Calculated properties

manganese at the coherent interface between Ir(111) and Ru(0001) (area per solute 0.77 nm², surface cell ratio 1:1, relative rotation 0°, residual Ru strain 0.5% / 0.5%) was studied in r2SCAN (remark: not checked against measurements; an idealized interface, with no sites tried inside the Ru; the conductor would break within itself first), where its free-surface segregation energy from a substitutional site in bulk Ir (negative if bound) (solute on the Ru fracture surface) equals 0.82 eV.

Co at the coincidence interface of Ir(111) with two sheets of graphene (one solute atom per 0.83 nm², matched at 13:16 surface cells, rotated by 13.9°, graphene strained by -0.5% and -0.5%) was studied in r2SCAN+rVV10 (remark: not checked against measurements; an idealized interface, with no sites tried inside the graphene), where its free-surface segregation energy from a substitutional site in bulk Ir (negative if bound) (solute on the graphene fracture surface) equals 3.85 eV.

Within r2SCAN, Mg at the Ir(111)/3C-SiC(111) coincidence interface with Si-terminated SiC (one impurity atom per 0.77 nm², near-coincidence match of 4:3 surface cells, in-plane rotation 30°, misfit accommodated by straining SiC 1.9% and 1.9%) (remark: not checked against measurements; an idealized interface, with no sites tried inside the SiC; the conductor would break within itself first) is found to have a free-surface segregation energy from a substitutional site in bulk Ir (negative if bound) (solute on the Ir fracture surface) of -0.68 eV.

Ge in fcc Ir at the Σ = 11 symmetric tilt boundary, GB plane (113), rotation axis [1-10] (0.86 nm² per solute atom) was studied in r2SCAN (remark: not checked against measurements), where its free-surface segregation energy from a substitutional site in bulk Ir (negative if bound) (solute at its most stable site on either fracture surface) equals -2.69 eV.